DFT results

When TaWS5 in C2/c (pressurized to 4.5 GPa) is calculated with GGA-PBEsol, the V/N is 20 Å3/atom.